Simulation summary

According to rev-vdW-DF2, adsorbed MoO(NH$_{2}$)(OH) on β-phase Mo$_{2}$N(001) with a mixed Mo–N termination has an O–H bond distance in the adsorbate of 0.98 angstrom.